HfSrF6 [P21/c], negative charge carriers (e⁻); r2SCAN+SOC; absolute Seebeck coefficient S(T = 600 K) at doping level N = 1e+18 cm⁻³ -751 uV/K; absolute Seebeck coefficient S(T = 600 K) at doping level N = 1e+19 cm⁻³ -553 uV/K; absolute Seebeck coefficient S(T = 600 K) at doping level N = 1e+20 cm⁻³ -359 uV/K; absolute Seebeck coefficient S(T = 600 K) at doping level N = 1e+21 cm⁻³ -190 uV/K
Ba5B4TeO14 [P4/mnc]; r²SCAN; phonon cutoff frequency 1449 cm⁻¹; average phonon frequency ⟨ω⟩ 441 cm⁻¹; Debye temperature from the mean phonon frequency 846 K; largest phonon DOS gap 223 cm⁻¹; phonon zero-point energy E_ZP 82.0 meV atom⁻¹; heat capacity per unit mass at constant volume and 298 K 0.387 J/g·K